According to HSE, an O vacancy with 2 N in place of 2 O beside it near the interface of amorphous Al2O3 on β-Ga2O3(-201) (1.1 Å into the a-Al₂O₃ from interface 1) (remark: one site in one model; one charge is only metastable; the glass itself may hold the carrier; involves a charge at which two N have bonded as N2 or its anion; the defect moves or rebonds away from this site; includes a wider rearrangement of the stack; this method missed its lab check) has a (+4/+2) charge transition level above the VBM of β-Ga₂O₃ of 0.61 eV and a (+3/+2) charge transition level above the VBM of β-Ga₂O₃ of 0.32 eV. According to HSE, an oxygen vacancy near the a-SiO₂/β-Ga₂O₃(2̄01) interface (β-Ga₂O₃, d = 1.0 Å from interface 1) (remark: one site in one model; this method missed its lab check) has a (+2/0) charge transition level above the VBM of β-Ga₂O₃ of 2.45 eV.